Computed values

1. Y4AsSe3 (Cmmm), I substituting for Se (site 1 of 2), 1 in 12: SCAN+rVV10 density of states within about 0.4 eV of the Fermi level 0.410 states/eV per atom
2. (010)-oriented PbAg2Br4 surface (C2/m), 11.2 Å thick layer: DFT-HSE06 ionization potential 6.53 eV